DFT results

r2SCAN0 run on Cd1 Te4 Zn3 in P-43m (remark: doubtful: it includes the strain energy of another functional's geometry) finished: energy of mixing from CdTe and ZnTe in the F-43m structure = 9.928 meV/atom
r2SCAN0 run on Cd1 Te2 Zn1 in P-4m2 (remark: doubtful: it includes the strain energy of another functional's geometry) finished: energy of mixing from CdTe and ZnTe in the F-43m structure = 10.97 meV/atom